Computed values

Crystal	Space group	System	Method	Remark	Dislocation binding energy for a Fermi level 0.51 eV above the valence band maximum, positive if attractive [eV]	Dislocation binding energy for a Fermi level 2.07 eV above the valence band maximum, positive if attractive [eV]
SiC	No. 186	substitutional Ni on the Si site at the C core of the basal 90° Shockley partial dislocation, 4H polytype, Burgers vector 1/3⟨1-100⟩, line along ⟨11-20⟩, glide plane (0001), core structure: glide set, with the single-period reconstruction, one defect per 12.3 Å of line	r2SCAN	this method missed its lab check in Si	1.40	0.70